First-principles data

With HSE06 on r2SCAN+rVV10 geometries, we obtain for Zn/Nb co-doped rocksalt GaN with 4.17% Zn and 2.08% Nb on the cation sites (fully relaxed, single Ga45Zn2NbN48 SQS) (remark: this method missed its lab check) a computed E_gap (counting any defect levels) of 1.8 eV. With HSE06 on r2SCAN+rVV10 geometries, we obtain for a bilayer heterojunction with a WS2 top layer and a polar CuGaP2Se6 bottom layer (2×2 WS2 on the Cu side of a 1×1 polar layer strained to match, P toward WS2) (remark: not checked against measurements) a computed E_gap of 1.9 eV. Calculations on Al0.75Sc0.25N (wurtzite), Y content 16.7% of cation sites (fully relaxed, single Al28Sc12Y8N48 SQS) with DFT (PBEsol) (remark: the same calculation in HSE06 missed its lab check) yield a computed E_gap (counting any defect levels) of 2.9 eV. With r2SCAN meta-GGA, we obtain for rock salt Al0.67Sc0.33N with Lu on 12.5% of the cation sites (stress-free, one quasi-random Al26Sc16Lu6N48 cell) (remark: the same calculation in HSE06 missed its lab check) a computed E_gap (counting any defect levels) of 1.1 eV. Calculations on rock salt GaN with Ca on 4.17% of the cation sites and Si on 4.17% of the cation sites (stress-free, one quasi-random Ga44Ca2Si2N48 cell) with r2SCAN meta-GGA (remark: the same calculation in HSE06 missed its lab check) yield a computed E_gap (counting any defect levels) of 1.0 eV. With DD-PBE0 on r2SCAN+rVV10 geometries, we obtain for a TiO2/GeO2 superlattice (rutile phase, (110) stacking) (2 and 1 cation planes in turn, stress-free, space group Cmmm) (remark: not checked against measurements) a computed E_gap of 3.1 eV. With HSE06 on r2SCAN+rVV10 geometries, we obtain for polar orthorhombic (Pca21) ZrO2 ((001) film at -2% biaxial strain, uniform polarization reversal with the polar and spacer layers swapping roles) a computed E_gap (at the transition state) of 5.8 eV. With HSE06 on r2SCAN+rVV10 geometries, we obtain for the polar Pca2₁ phase of ZrO2 with 6.25 cat.% Y and compensating vacancies on 1.56% of O sites ((111) film with ε_xx = ε_yy = 0% in the film plane, one Zr30Y2O63 SQS supercell, all polar units switched together via the tetragonal phase) a computed E_gap (at the transition state) of 5.2 eV.